| Crystal | Functional | Remark | Electronic dielectric constant | Total static dielectric constant |
|---|---|---|---|---|
| amorphous Nb26Pb16Te58 oxide | r2SCAN+rVV10 | a learned potential made the glass | 4.50 | 27.2 |
| amorphous Si31N43H26 (at.%, mass density 2.112 g cm⁻³) | r2SCAN+rVV10 | a learned potential made the glass | 3.37 | 6.09 |
| amorphous (La2O3)0.852(HfO2)0.148 | r2SCAN+rVV10 | a learned potential made the glass | 4.34 | 27.5 |
| amorphous (Ta2O5)0.575(TiO2)0.299(ZrO2)0.126 | r2SCAN+rVV10 | a learned potential made the glass | 4.52 | 20.5 |
| amorphous (Al2O3)0.376(HfO2)0.496(Y2O3)0.128 | r2SCAN+rVV10 | a learned potential made the glass | 3.57 | 14.3 |
| amorphous Si50La30Hf20 oxide | r2SCAN+rVV10 | a learned potential made the glass | 3.23 | 12.7 |
| amorphous Hf57Al43 oxide | r2SCAN+rVV10 | a learned potential made the glass | 3.85 | 16.8 |
| amorphous Al0.43Si0.38Zr0.1B0.09O1.353N0.258 | r2SCAN+rVV10 | a learned potential made the glass | 2.95 | 8.09 |
| amorphous Si0.57B0.31Al0.12O1.411N0.249 | r2SCAN+rVV10 | a learned potential made the glass | 2.45 | 4.70 |
| amorphous Hf81Si10Zr9 oxide | r2SCAN+rVV10 | a learned potential made the glass | 4.23 | 18.3 |
| amorphous (In2O3)0.628(Ga2O3)0.142(MgO)0.23 | r2SCAN+rVV10 | a learned potential made the glass | 4.28 | 15.8 |
| amorphous Hf95Al5 oxide | r2SCAN+rVV10 | a learned potential made the glass | 4.30 | 19.2 |